Simulation summary

Compound & Space group & System & Method & Result \\
\hline
As₃AuSn₂ & Cc, no. 9 & hole transport & HSE06 + spin-orbit coupling & Seebeck coefficient at 600 K and a carrier concentration of 1e+18 cm⁻³ -34 μV/K; Seebeck coefficient at 600 K and a carrier concentration of 1e+19 cm⁻³ -25 μV/K; Seebeck coefficient at 600 K and a carrier concentration of 1e+20 cm⁻³ 54 μV/K; Seebeck coefficient at 600 K and a carrier concentration of 1e+21 cm⁻³ 43 μV/K \\
BiCu₃Se₄ & I4̄2m, no. 121 & - & r²SCAN & vF,rms 0.34 ×10⁶ m/s; Allen–Dynes logarithmically averaged phonon energy 8.8 meV; Allen–Dynes root-mean-square phonon frequency ω2 13 meV; λ⟨ω²⟩ 70 meV²; energy below which phonons contribute 50% of the EPC constant λ 7.8 meV; maximum phonon energy 26 meV \\
cesium phosphate & Pnma, no. 62 & - & r²SCAN & u_rms(Cs) along a at 298 K 0.141 Å; root mean square displacement (RMSD) of Cs along the crystallographic b axis at 298 K 0.148 Å; rms displacement of Cs along c at 298 K 0.149 Å; u_rms(P) along a at 298 K 0.109 Å; root mean square displacement (RMSD) of P along the crystallographic b axis at 298 K 0.110 Å; rms displacement of P along c at 298 K 0.113 Å \\
AlCa₂FO₉Si₂Ti & P1, no. 1 & T = 300 K & r²SCAN & intragrain lattice thermal conductivity along a for a grain size of 100 nm 3.5 W m⁻¹ K⁻¹; intragrain lattice thermal conductivity along b for a grain size of 100 nm 3.4 W m⁻¹ K⁻¹; phonon thermal conductivity in the c direction inside one 100 nm grain 2.4 W m⁻¹ K⁻¹ \\